Simulation summary

| Compound | Symmetry | System | Theory | Remark | Result |
|---|---|---|---|---|---|
| α-cristobalite SiO2(101) with 4.9 single silanols per nm² | - | Ga atom (in C4H10GaO3; bonded to O and C, and to 2 O of the surface) of the adsorbed product of the step O-GaEt2* + O3 → O-GaEt(OOOEt)* (earlier: GaEt3 binds at O-H and loses Et as C2H6), coverage 0.61 per nm² | r2SCAN on r2SCAN+rVV10 geometries | the product may have lower forms | Bader atomic charge q(Ga) in the electronic ground state 1.66 e; QTAIM charge of Ga in the presence of the core hole, including the hole's charge 2.00 e; ΔN_Bader of the adsorbate (core-hole state minus ground state, overestimates charge transfer) 0.23 |
| amorphous gallium zinc oxide with an atomic Ga:Zn ratio of 2:1 | - | O atom (bonded to 1 Ga and 2 Zn; 3.77 Å from the defect) at interstitial H (charge +1; as a hydroxyl; nearest metals Ga at 2.5 Å, Zn at 2.6 Å, Ga at 3.2 Å, Zn at 3.3 Å and Ga at 3.3 Å) | r2SCAN | such values missed their lab check; a learned potential made the glass; includes a lasting rearrangement of the glass | oxygen-17 quadrupolar coupling C_Q 4.98 MHz; ηQ 0.34 |
| bare Mo(110) surface | - | ordered monolayer of the carboxylic acid C8H8O2 (R-COOH → RCOO* + ½ H2, R = benzyl), molecular coverage 3.58 nm⁻², 1 per periodic cell | r2SCAN+rVV10 on rev-vdW-DF2 geometries | not checked against measurements; a carboxylate has bent over, and binds through its carbon too | energy change per molecule on reaction of the gas with the uncoated surface (negative if energy is released) -2.93 eV |
| amorphous indium zinc oxide with an atomic In:Zn ratio of 1:2 | - | Zn atom (with a share of the trapped electrons; neighbours O at 1.92, 1.98 and 2.34 Å; nearest metal Zn at 2.51 Å; 1.62 Å from the defect) at an O vacancy (charge 0; the missing O was bonded to 2 In and 2 Zn; nearest metals Zn at 1.5 Å, Zn at 1.6 Å, In at 2.3 Å, In at 2.6 Å and Zn at 2.9 Å) | r2SCAN | a learned potential made the glass | number of s electrons gained within the atom's sphere on introducing the defect 0.09 |
| Pb1 Te1 | #225 | (111) facet, top Pb atom on the Pb termination, 18.9 Å thick (1×1) slab with opposite Te and Pb terminations, cut between layers 1.89 Å apart and relaxed | r2SCAN | may depend on the slab's thickness | out-of-plane displacement Δz from the bulk site (positive outward) 0.28 Å; in-plane displacement from the bulk position 0.00 Å; Bader charge 0.46 e; minimum Pb-Te distance 3.074 Å |
| gas-phase ion-pair formation e⁻ + SnH(OMe)3 → SnH(OMe)2⁻ + OCH3⁺ (rearranged) + e⁻ | - | - | CCSD(T)//ωB97X-D3(BJ) | not checked against measurements | thermodynamic energy threshold E_thr at 0 K 7.96 eV |
| monoclinic HfO2(-111) ALD starting surface with 2.3 terminal hydroxyls and 2.3 bridging hydroxyls (OH) per nm² | - | reaction O-H* + Cu(hfac)2 → O-Cu(hfac)* + Hhfac (first ligand exchange), lateral cell area of 1.31 nm² | r2SCAN+rVV10 | a bond of the adsorbed molecule has already changed | change in zero-point energy on adsorption, before reaction -0.01 eV |
| reactant complex of the gas-phase protolysis CuI + HN(CH3)2 → Cu(N(CH3)2) + HI | - | spin-zero state | ωB97X-D3(BJ) | - | H–I distance (bond formed in the reaction) 4.74 Å; hydrogen-iodine bond order from Mayer analysis for the bond that the reaction forms 0.00 |
| bulk InSb (F-43m) in which 3.12% of the antimony sites are occupied by carbon (impurity density 4.5×10²⁰ cm⁻³) | - | periodically repeated neutral impurity, at the pure host's r2SCAN+rVV10 lattice constants, SOC not included | TASK on r2SCAN geometries | not checked against measurements | Fermi level depth below the valence band maximum (undoped host, rigid-band approximation, same hole concentration) 0.210 eV; N(EF) of the undoped host with rigid bands at the same hole concentration 3.4e+21 per eV per cm³ |
| 4H-SiC | #186 | Be atom occupying a Si lattice site (Be_Si), 4H crystal, hexagonal (h) silicon lattice site, Q = -1, electron spin 1/2, roughly Cs defect geometry | r2SCAN on HSE06 geometries | - | total beryllium spin population 0.05 electrons; total carbon spin population 0.92 electrons; total silicon spin population 0.04 electrons |
| the fourth intermediate in the aqueous cleavage of the Si-N bond of Si(NHSiH3)(NH2)2-NH2 (a cluster model of silicon nitride) by two HF | - | 3 further explicit waters, etchant at 1 mol/L, its parts already together, associative path; at this point: adduct | B3LYP-D4/C-PCM | - | length of the Si–N bond to the leaving group 1.806 Å |
| bixbyite In2O3(111) ALD starting surface with 3.4 bridging hydroxyls (OH) per nm² | - | reaction O-H* + SnI4 → O-SnI3* + HI (first ligand exchange), lateral cell area of 1.78 nm² | transition-state theory on rev-vdW-DF2//r2SCAN+rVV10 | r2SCAN+rVV10 missed its lab check on barriers; a lower path may exist; the products lie above the transition state; the saddle may be that of another motion | decadic logarithm of the rate per available site in 1/s, from the gas phase over the barrier, at 1 Torr and 200 °C 0.5; decadic logarithm of the rate per available site in 1/s, from the gas phase over the barrier, at 1 Torr and 300 °C 0.6; decadic logarithm of the rate per available site in 1/s, from the gas phase over the barrier, at 1 Torr and 400 °C 0.7; log10 of the rate constant in s⁻¹ from the adsorbed state at 100 °C -2.5; log10 of the rate constant in s⁻¹ from the adsorbed state at 200 °C 1.0; log10 of the rate constant in s⁻¹ from the adsorbed state at 300 °C 3.3 |